Q: What does r2SCAN+rVV10 give for the (101) facet of H4 O4 Os1 Th3 (No. 123)?
A: The surface formation energy is 1.02 J m⁻².

Task: estimate the r2SCAN+rVV10 result for Ge1 S6 Si1 Sn1 (No. 2).
Answer: net magnetic moment μ 0.00 μB/atom

Task: estimate the DFT (r2SCAN) result for Ti3Mn5Al (C2/m).
Answer: bulk modulus B 62 GPa

Q: What does DFT (r2SCAN) give for SrRh2Se4 (P2/c)?
A: The density ρ is 6.40 g cm⁻³, the E_compound − E_competing phases is 43 meV atom⁻¹, the energy of cohesion is 4.26 eV atom⁻¹ and the N(EF) is 0.03 per eV per atom.